Computed values

- amorphous Ga-Zn oxide (Ga:Zn = 1:1), O atom (bonded to 1 Ga and 2 Zn; 3.68 Å from the defect) at an O vacancy holding one H (charge -1; as H on metal; the missing O was bonded to 1 Ga and 3 Zn; nearest metals Zn at 1.7 Å, Ga at 1.7 Å, Zn at 1.8 Å, Zn at 2.1 Å and Zn at 3.7 Å): LAK on r2SCAN geometries (remark: such values missed their lab check; a learned potential made the glass; it may ionize in a larger cell; metals trap two of the electrons; the sign means little, as η is near 1) C_Q(¹⁷O) 3.67 MHz
- otherwise H-covered Ge(001)-2×1, reaction SnCl2(g) → SnCl2* (addition to dangling bonds; the Sn atom bridges the two sites) at the two atoms of one dimer (bare Ge and bare Ge), 2.56 nm² cell: HSE06-D3(BJ)//r2SCAN+rVV10 (remark: r2SCAN+rVV10 missed its lab check on barriers; a barrierless path may exist; a lower path may exist) activation energy with respect to the adsorbed reactant 1.01 eV, apparent barrier referenced to separated reactants -1.02 eV, E$_{a}$,rev 0.34 eV
- an interstitial O2 molecule in amorphous InGaZnO4, mean over sites beside voids: HSE06 (relaxed in HSE06) (remark: a learned potential made the glass; not checked against measurements; it may sooner change its charge at most sites; a lower hop is often missed; one hop doesn't show how mobile it is; the sites that gave a value needn't be typical) lowest E$_{m}$ (single O$_{2}$ hop, q = 0) 1.87 eV
- reaction chd* → cyclo[CH2CHCHCHCHCH]* + H* on Ru(0001) precovered with 11.8 H per nm², 1.02 nm² cell, chd: 1,3-cyclohexadiene: rev-vdW-DF2 length of the breaking C-H bond in the transition state 1.39 Å, TS imaginary mode frequency with a frozen slab (absolute value) 571 cm⁻¹, q$_{ads}$(TS), net Bader charge -0.24 e, zero-point energy correction to the forward activation energy -0.12 eV